Task: estimate the rev-vdW-DF2 result for In2B3As5 [Fmm2] (at 0.5 GPa).
Answer: average DOS within approximately ±0.2 eV of the Fermi level 0.373 states/eV per atom

Task: estimate the r²SCAN result for CuAl [P4/mmm, tetragonal].
Answer: average DOS within approximately ±0.2 eV of the Fermi level 0.322 states/eV per atom

Task: estimate the GGA-PBE result for ordered GaP₀.₅Sb₀.₅ [R3m, rhombohedral] (+1% (0001) biaxial strain).
Answer: average DOS within approximately ±0.2 eV of the Fermi level 0.052 states/eV per atom, ΔE vs. the undeformed cell 1.760 meV/atom and avg. in-plane stress (+ = tension) 1.210 GPa

Q: What does GGA-PBE give for AlCo₂La₂As [P4mm, tetragonal] (+1% (001) biaxial strain)?
A: The average DOS within approximately ±0.2 eV of the Fermi level is 0.667 states/eV per atom, the spin polarization P close to the Fermi level is 13.45 %, the largest single-site spin moment (m_max) is 0.631 μ_B, the ΔE vs. the undeformed cell is 1.509 meV/atom and the avg. in-plane stress (+ = tension) is 1.113 GPa.

Task: estimate the r2SCAN+rVV10 result for TiSSe [P2/m, monoclinic] (remark: doubtful).
Answer: average DOS within approximately ±0.2 eV of the Fermi level 0.131 states/eV per atom

Q: What does GGA-PBE give for Zn₂RuSc [Fm3̄m, cubic]?
A: The average DOS within approximately ±0.2 eV of the Fermi level is 1.086 states/eV per atom and the average v_F is 3.310 10⁵ m/s.

Task: estimate the GGA-PBE result for TaWSe₂Te₂ [P6̄m2, hexagonal].
Answer: average DOS within approximately ±0.2 eV of the Fermi level 0.510 states/eV per atom

Task: estimate the r²SCAN result for MoNi2Cu [P-6m2].
Answer: average DOS within approximately ±0.2 eV of the Fermi level 0.918 states/eV per atom and average v_F 3.517 10⁵ m/s

Task: estimate the GGA-PBEsol result for Co3Pd [Imm2] (-2% uniaxial strain along [100]).
Answer: average DOS within approximately ±0.2 eV of the Fermi level 0.901 states/eV per atom, average v_F 3.349 10⁵ m/s, spin polarization P close to the Fermi level -69.52 %, largest single-site spin moment (m_max) 1.735 μ_B, ΔE vs. the undeformed cell 4.891 meV/atom and uniaxial tensile stress (negative in compression) -6.789 GPa

Task: estimate the r²SCAN result for FeB-type TiSi [Pnma, orthorhombic] (+2% [001] uniaxial strain).
Answer: average DOS within approximately ±0.2 eV of the Fermi level 0.295 states/eV per atom, ΔE vs. the undeformed cell 5.247 meV/atom and uniaxial tensile stress (negative in compression) 5.512 GPa

Q: What does GGA-PBE give for ordered Hf₀.₅Zr₀.₅NbSi₂ [Pmm2, orthorhombic]?
A: The average DOS within approximately ±0.2 eV of the Fermi level is 0.439 states/eV per atom.

Q: What does GGA-PBE give for MoZrN₂ [P6̄m2, hexagonal]?
A: The average DOS within approximately ±0.2 eV of the Fermi level is 0.427 states/eV per atom.

Task: estimate the PBE+D3 result for Cd₂SrSi₂ [P3̄m1, trigonal].
Answer: average DOS within approximately ±0.2 eV of the Fermi level 0.653 states/eV per atom

Q: What does LAK give for HgCu₃NiCo₃ [P6̄m2, hexagonal]?
A: The average DOS within approximately ±0.2 eV of the Fermi level is 0.723 states/eV per atom, the spin polarization P close to the Fermi level is -59.33 % and the largest single-site spin moment (m_max) is 2.018 μ_B.

Task: estimate the r²SCAN result for TaC [P63/mmc].
Answer: average DOS within approximately ±0.2 eV of the Fermi level 0.423 states/eV per atom

Task: estimate the r²SCAN result for Nb₃B₄ [Immm, orthorhombic].
Answer: average DOS within approximately ±0.2 eV of the Fermi level 0.284 states/eV per atom

Q: What does GGA-PBE give for ordered Hf₀.₈Zr₀.₂N [R3̄m, rhombohedral] (biaxially strained by -1.5% in the (0001) plane, cell otherwise fixed)?
A: The average DOS within approximately ±0.2 eV of the Fermi level is 0.307 states/eV per atom, the ΔE vs. the undeformed cell is 10.37 meV/atom and the avg. in-plane stress (+ = tension) is -9.837 GPa.

Task: estimate the PBE+D3(BJ) result for MoTiS₄ [P6̄m2, hexagonal] (-3% (0001) biaxial strain) (remark: doubtful).
Answer: average DOS within approximately ±0.2 eV of the Fermi level 0.164 states/eV per atom

Q: What does GGA-PBEsol give for MgSi₂ [R3̄m, rhombohedral] (+1.6% [0001] uniaxial strain, lateral dimensions fixed)?
A: The average DOS within approximately ±0.2 eV of the Fermi level is 0.276 states/eV per atom, the average v_F is 7.874 10⁵ m/s, the ΔE vs. the undeformed cell is 1.631 meV/atom and the uniaxial tensile stress (negative in compression) is 1.666 GPa.

Task: estimate the rev-vdW-DF2 result for Pb₃SiC₂ [P3m1, trigonal].
Answer: average DOS within approximately ±0.2 eV of the Fermi level 0.311 states/eV per atom

Task: estimate the vdW-DF2 result for CaF2-type NiSi₂.
Answer: average DOS within approximately ±0.2 eV of the Fermi level 0.325 states/eV per atom, average v_F 7.373 10⁵ m/s, polycrystalline shear modulus in the Voigt-Reuss-Hill approximation 39.50 GPa, Young's modulus E in the Hill approximation 106.1 GPa, elastic modulus C11 145.6 GPa and elastic modulus C12 96.18 GPa

Q: What does revTPSS give for Ni₃Pt₃Fe₂ [P4mm, tetragonal] (+1% [001] uniaxial strain)?
A: The average DOS within approximately ±0.2 eV of the Fermi level is 0.796 states/eV per atom, the spin polarization P close to the Fermi level is -53.17 % and the largest single-site spin moment (m_max) is 3.099 μ_B.

Task: estimate the GGA-PBE result for InAlAsSb [Pmm2] (on the lattice of InAlPSb).
Answer: average DOS within approximately ±0.2 eV of the Fermi level 0.374 states/eV per atom

Q: What does MS2 give for RuNiAl2 [Fm-3m]?
A: The average DOS within approximately ±0.2 eV of the Fermi level is 0.379 states/eV per atom and the average v_F is 4.121 10⁵ m/s.